Cl atom transfer from adsorbed Al(C<sub>2</sub>H<sub>5</sub>)<sub>2</sub>Cl to the Al-terminated Ni<sub>2</sub>Al<sub>3</sub>(10-11) surface, leaving Al(C<sub>2</sub>H<sub>5</sub>)<sub>2</sub>* / rev-vdW-DF2 / Al-Cl distance in the transition state (breaking bond) 2.96 Å / magnitude of the transition state's imaginary frequency (rigid slab) 92 cm-1 / net Bader charge on the adsorbate in the transition state -1.33 e / zero-point correction to the forward barrier 0.02 eV